DFT (r2SCAN) predicts that the (10-10) surface of Pd3Ni3Ge2Si (space group P-62m) (21.5 Å film) has a surface energy per unit area of 1.57 J/m^2.
N12 gives a (001) film of HfIn2 (about 13 Å thick, with Zn for the outermost In) a calculated E_gap of 0.00 eV.
DFT (PBEsol) gives AlNTi3 (space group Cmcm, No. 63) a Debye temperature ΘD from the average sound velocity of 669.4 K.
r2SCAN+D3(BJ) gives FIrS (space group P3m1, No. 156) a lattice parameter along the a axis of 3.349 Å, a lattice parameter c of 4.730 Å, a mass per unit volume of 8.792 g/cm³, an average nearest-neighbour interatomic distance of 2.249 Å and an average spacing between neighboring layers of 4.730 Å.
DFT (r2SCAN) gives substitutional iron on the boron site (Fe_B) in zinc-blende BP (space group F-43m, No. 216) (on 1 of 27 sublattice sites) a total spin magnetic moment of the cell of 0.999 μB and a maximum site-projected spin moment of 0.948 μB.
DFT (r2SCAN) predicts that neutral cobalt on the niobium site (Co_Nb) in CoNbTe2 (space group P3m1, No. 156) (supercell size: 36 atoms) has a total spin magnetic moment of the cell of 4.001 μB and a maximum site-projected spin moment of 2.107 μB.
hybrid DFT (HSE06) gives the (110) surface of Mn2CoAl (space group P4mm) (4.0 Å film) (remark: doubtful: it includes the strain energy of another functional's geometry) a surface energy per unit area of 1.34 J/m^2.
DFT (r2SCAN) gives Pb2U (space group Cmmm, No. 65) a DOS near EF (about ±0.2 eV) of 0.653 states/eV per atom, a spin polarisation in the vicinity of the Fermi level of 29.17 % and a maximum site-projected spin moment of 2.704 μB.
hybrid DFT (HSE06) predicts that CsSSe2V (space group P-1, No. 2) has a calculated E_gap of 1.00 eV.
When Mg0.5Zn0.5O (alloy) is measured, the band gap is 4.5 eV (film, metastable solid solution). DFT-LDA gives a neutral oxygen vacancy (V_O) (site 1 of 2) in ordered Mg0.5Zn0.5O (space group C222, No. 21) (supercell size: 24 atoms) a calculated widest DOS gap near the Fermi level EF of 1.625 eV and a calculated E_LUMO − E_HOMO of 1.625 eV.
DFT (r2SCAN) predicts that substitutional yttrium on the barium site (Y_Ba) in BaCoSi2 (space group Pmmn, No. 59) (on 1 of 8 sublattice sites) has a substitution energy E_sub of -0.22 eV.
MACE-MPA-0 (machine-learned potential) gives AlCoLuNiZr (space group Pmm2, No. 25) a bulk modulus of 113 GPa.
SevenNet-0 (machine-learned potential) gives a neutral Al-on-Ni antisite in Zr2NiAu3Al2 (space group P3m1) (32-atom cell, from the pure elements) a defect formation energy of 0.11 eV.
hybrid DFT (HSE06) gives Be3Zn3SeTe5 (space group P3m1) a calculated widest DOS gap near the Fermi level EF of 1.938 eV and a calculated E_LUMO − E_HOMO of 1.938 eV.
PET-MAD-S 1.6 (machine-learned potential) predicts that the (010) surface of In2Al (space group Fddd) (9.7 Å film) has a surface energy per unit area of 0.50 J/m^2.
DFT (PBEsol) predicts that P3Sb4Se (space group Pm, No. 6) has a DOS near EF (about ±0.4 eV) of 0.372 states/eV per atom.
DFT (PBEsol) gives a neutral cadmium vacancy (V_Cd) in CdPPd5 (space group P4/mmm, No. 123) (28-atom supercell, referenced to the pure elements) a defect formation energy of 2.96 eV.
SOGGA gives a neutral aluminum vacancy (V_Al) (site 2 of 2) in ordered Ga0.25Al0.75P0.5As0.5 (space group Amm2, No. 38) (supercell size: 32 atoms) a calculated widest DOS gap near the Fermi level EF of 0.910 eV and a calculated E_LUMO − E_HOMO of 0.000 eV.
optB88-vdW predicts that C15 NbCr2 (space group Fd-3m) has a DOS near EF (about ±0.4 eV) of 1.178 states/eV per atom.
DFT (PBEsol) gives a (110)-cut slab of FeNi (~9 Å thick ({100} of the parent cubic lattice), outermost Fe replaced by Ru) a magnetic moment of 1.31 μB/atom.
DFT (PBEsol) gives the (100) surface plane of Cd2S2TeZn (space group Imm2, No. 44) (film 4.1 angstroms in thickness) a surface energy per unit area of 0.29 J/m^2.
rVV10 predicts that CuFeO (space group P4/nmm, No. 129) (remark: not the ground state) has a single-crystal elastic constant C13 of 93.00 GPa, a single-crystal elastic constant C33 of 92.82 GPa, a single-crystal elastic constant C44 of 40.23 GPa, a maximum site-projected spin moment of 3.068 μB and a ν_VRH of 0.362.
r2SCAN+SOC predicts that Hf4MoN6Nb (space group Amm2, No. 38) (remark: doubtful: it includes the strain energy of another functional's geometry) has a ΔEf of -1.52 eV per atom.
DFT (r2SCAN) predicts that the (100) surface plane of Cu7Pd3 (space group C2/m, No. 12) (film 6.4 angstroms in thickness) has an average nearest-neighbour interatomic distance of 2.518 Å, a z_max − z_min of the slab's atomic positions of 5.031 Å and a minimum interatomic distance of 2.472 Å.